Simulation summary

At the r²SCAN level, Li_Mg in Ca-Mg-Pt compound CaMg2Pt (space group Pnma) (1/16 substitution) shows a density of states within about 0.4 eV of the Fermi level of 0.463 states/eV per atom.

According to PBEsol, the (100) surface of IrB (iridium boride) (space group Cmcm) (10.1 Å thin film) has a surface energy of 2.61 J/m².

At the MACE-MPA-0 (machine-learned potential) level, the Pt-Cu compound Pt4Cu (space group I4/m) shows a formation energy of -0.07 eV per atom.

At the optB88-vdW level, Sb_Se in ordered SrSe0.8Te0.2 (space group I4/m) (1/16 substitution) (remark: doubtful: it includes the strain energy of another functional's geometry) shows a substitution energy of 3.39 eV.

According to PET-MAD-S 1.6 (machine-learned potential), neutral Rh_P (site 2 of 2) in RhAsP (space group P1) (36 atoms per supercell, pure elements as reference) has a formation energy of 2.50 eV.

According to HISS, the (010) surface of Ag-In compound Ag2In (space group Pnma) (8.4 Å thin film) has a work function of 4.19 eV.

According to PBEsol, Nb2NiGe2 (niobium nickel germanide) (space group C2/m) has a density of states within about 0.2 eV of the Fermi level of 0.308 states/eV per atom, a shear modulus (Hill average) of 86.38 GPa, a Young's modulus (Hill average) of 225.9 GPa, a Poisson's ratio (Hill average) of 0.308, a longitudinal speed of sound in a polycrystal of 5.981 km/s and a transverse speed of sound in a polycrystal of 3.152 km/s.

At the r²SCAN level, a Cu2HgSiS3Se(010) slab (space group Cm) (11.6 Å thin film) shows an electron affinity of 4.74 eV.

According to r²SCAN+SOC, Al_Sn in Sc-Au-Sn compound Sc4Au3Sn (space group R-3m) (1/4 substitution) has a density of states within about 0.4 eV of the Fermi level of 0.687 states/eV per atom.

According to PBEsol, Mn2FeAl3 (space group P4/mmm) has a lowest optical phonon at the zone centre (negative if imaginary) of 168.4 cm⁻¹.

At the PBEsol level, ordered ScZr1.5Ti1.5P2 (space group Pmm2) shows a density of states within about 0.4 eV of the Fermi level of 0.657 states/eV per atom.

According to LDA, the (11-20) surface of ScTiSnN (scandium titanium tin nitride) (space group P63mc) (7.9 Å thin film) has a density of states within about 0.2 eV of the Fermi level of 0.588 states/eV per atom.

At the PET-OMAD-S (machine-learned potential) level, Rb5H3Cl2 (space group C2/m) shows a volume of 29.8 Å³ per atom.

At the HISS level, the (100) surface of MgLaPd2Al (space group P4/nmm) (10.7 Å film) (remark: doubtful: it includes the strain energy of another functional's geometry) shows a surface energy of 1.04 J/m².

At the SCAN0 level, ordered MgCu2Si0.5Ge0.5S3Se (space group Cm) shows a theoretical band gap of 3.02 eV.

According to r²SCAN+SOC, the (110) surface of Hf-Ru-Pd compound Hf3RuPd2 (space group P4/mmm) (6.8 Å thin film) (remark: doubtful: it includes the strain energy of another functional's geometry) has a surface energy of 1.75 J/m².